Formula; Symmetry; Case; Method; a-axis lattice constant [Å]; b lattice parameter [Å]; c lattice constant [Å]; Crystallographic density D_x [g cm⁻³]; Mean nearest-neighbour (NN) spacing [Å]; Minimum distance from Si to its nearest neighbors [Å]
RuNiSi₂; P2₁, #4; -1.6% [001] uniaxial strain; DFT-PBEsol; 4.579; 4.631; 4.487; 7.537; 2.357; 2.331